First-principles data

* Al$_{3}$Co$_{2}$Ti$_{3}$ (space group P-62m, No. 189), $\mathrm{Ti_{Co}}$[0] center, simulation box of 24 atoms: vdW-DF2 density of states within about 0.4 eV of the Fermi level 0.817 states/eV per atom
* AgInSe2 (space group R-3m), As substituting for Ag, 1 in 13: MACE-MPA-0 (machine-learned potential) substitution energy 0.30 eV
* MgAgCu2 (space group I4/mmm), (100) surface, 5.8 Å film: EAM (force field) surface energy 0.92 J/m2
* Al$_{2}$MgSe$_{4}$, $\mathrm{Cd_{Al}}$ center in a sheet, 1 out of 8: DFT-r2SCAN lattice constant a 3.897 Å, height between the outermost atoms 9.765 Å, mean distance from the doped site to its 4 nearest neighbours 2.597 Å, change in area per atom 0.438 %
* LaScZn2 (space group P4/mmm), Hf substituting for La, 1 in 8: SevenNet-l3i5 (machine-learned potential) substitution energy 0.72 eV
* Hf$_{3}$IrMn$_{2}$ (space group P4/mmm, No. 123), (110) surface, t$_{film}$ = 8.9 Å: DFT (LDA) density of states within about 0.2 eV of the Fermi level 0.968 states/eV per atom, spin polarisation near the Fermi level -57.59 %, largest spin moment on one atom 2.146 μB
* CaHfIr (space group P4/nmm, No. 129), (100) surface, t$_{film}$ = 6.7 Å: vdW-DF-C09 theoretical band gap 0.00 eV
* Cd$_{4}$MgSeTe$_{4}$ (space group Cm, No. 8): PET-MAD-S 1.6 (machine-learned potential) bulk modulus 39 GPa
* Hf$_{3}$Si (space group Pm-3n, No. 223), $\mathrm{Ta_{Hf}}$ center, 1 out of 24: DFT-r2SCAN lattice constant a 5.360 Å, mean distance from the doped site to its 14 nearest neighbours 3.080 Å, change in volume per atom -0.690 %
* B$_{2}$Ba$_{3}$Pt$_{7}$ (space group C2/m, No. 12): DFT-r2SCAN density of states within about 0.4 eV of the Fermi level 0.265 states/eV per atom
* Cd$_{2}$Mg$_{2}$Se$_{3}$Te (space group Cm, No. 8), $\mathrm{Cd_{Mg}}$[0] center (site 1 of 2), relative to the pure elements, supercell of 32 atoms: MACE-MPA-0 (machine-learned potential) formation energy 1.11 eV
* Al$_{2}$AsIn$_{3}$Sb$_{4}$ (space group I-4m2, No. 119): PET-MAD-S 1.6 (machine-learned potential) (remark: without LO-TO splitting) highest zone-center phonon 327 cm-1
* Al$_{2}$Mo$_{2}$Ti, slab model of the (100) surface, ~10 Å thick, indexed on the ordered crystal's axes, outermost Al replaced by Co: DFT-HSE06 magnetic moment 0.36 μB/atom
* NOSc$_{2}$ (space group R-3m, No. 166), $\mathrm{Lu_{Sc}}$ center, 1 out of 26: PET-OMAD-S (machine-learned potential) substitution energy 1.22 eV
* TlTaF6 (space group R-3), Cd substituting for Tl, 1 in 4: RS-DDH (remark: doubtful) theoretical widest gap near the Fermi level 3.555 eV
* SrScIn (space group P4/nmm): DFT-HSE06 (remark: doubtful: it includes the strain energy of another functional's geometry) formation energy -0.40 eV/atom
* AgGaMg$_{2}$Se$_{4}$ (space group I-42m, No. 121): DFT-HSE06 formation energy -1.00 eV/atom
* Br$_{3}$FrMn (space group P6$_{3}$/mmc, No. 194), $\mathrm{v_{Fr}}$[0] center, relative to the pure elements, supercell of 30 atoms: r²SCAN+rVV10 (remark: not the ground state) formation energy 4.63 eV
* As$_{2}$CoO$_{6}$ (space group P-31m, No. 162), (10-11) surface, t$_{film}$ = 12.1 Å: DFT-HSE06 (remark: not the ground state) largest spin moment on one atom 2.742 μB
* Mg4Au3Ga (space group P4/mmm), neutral Au-on-Ga antisite, 32-atom cell, from the pure elements: DFT-HSE06 (remark: doubtful: it includes the strain energy of another functional's geometry) formation energy -1.16 eV
* Au$_{3}$Zn (space group P-6m2, No. 187), (11-20) surface, t$_{film}$ = 5.8 Å: DFT-PBEsol work function 4.88 eV
* GaNOZn (space group Pmc2$_{1}$, No. 26): DFT (LDA) volume 11.3 Å³/atom
* CaLa5 (space group P4/mmm), Zr substituting for Ca, 1 in 4: DFT-HSE06 density of states within about 0.4 eV of the Fermi level 1.227 states/eV per atom
* Cd$_{2}$Te$_{5}$Zn$_{3}$ (space group Cm, No. 8), $\mathrm{v_{Te}}$[0] center (site 5 of 5), simulation box of 30 atoms: DFT-HSE06 theoretical widest gap near the Fermi level 1.910 eV, theoretical gap between filled and empty levels 1.910 eV [measured: Cd0.4Zn0.6Te (alloy, zinc blende, F-43m): optical gap = 1.7 eV (film, direct; thermally evaporated, annealed at 400 C in Ar, UV-VIS-NIR spectroscopy)]
* CuRhScSi$_{2}$ (space group I-4m2, No. 119), $\mathrm{Si_{Rh}}$[0] center, simulation box of 25 atoms: DFT-r2SCAN density of states within about 0.4 eV of the Fermi level 0.435 states/eV per atom
* Ge$_{3}$Pt$_{5}$Si$_{2}$Ti$_{5}$ (space group R3m, No. 160), $\mathrm{Au_{Pt}}$ center (site 2 of 5), dopant: Au, 6.67%: r²SCANh (remark: doubtful) net spin moment of the cell 1 μB, largest spin moment on one atom 0.277 μB
* BNi$_{2}$Rh$_{4}$Ti$_{2}$ (space group I4/mmm, No. 139), (101) surface, t$_{film}$ = 8.8 Å: DFT-PBEsol density of states within about 0.2 eV of the Fermi level 0.964 states/eV per atom
* CaInNi$_{5}$ (space group C2/m, No. 12), $\mathrm{Au_{Ni}}$ center (6-fold site), 1 out of 30: DFT-PBEsol substitution energy -0.25 eV
* Al$_{3}$Cu$_{2}$RhZr$_{3}$ (space group P31m, No. 157), $\mathrm{B_{i}}$[0] center, relative to the pure elements, supercell of 27 atoms: r²SCAN+D3(BJ)-ATM formation energy 0.65 eV
* Ga$_{2}$Mg, slab model of the (0001) surface, ≈10-Å-thick layer: DFT-PBEsol lattice constant a 4.298 Å, mean distance to the nearest neighbour 2.720 Å, height between the outermost atoms 9.874 Å
* C$_{2}$Mn$_{2}$Sr (space group I4/mmm, No. 139): DFT-PBEsol (remark: doubtful: it relaxed to a cell whose proportions differ from the given one's by over 8%) formation energy -0.15 eV/atom
* H$_{6}$PtRb$_{2}$ (space group Fm-3m, No. 225): DFT-HSE06 lattice constant a 8.551 Å, density 3.952 g/cm³, mean distance to the nearest neighbour 1.956 Å, shortest distance between two atoms 1.639 Å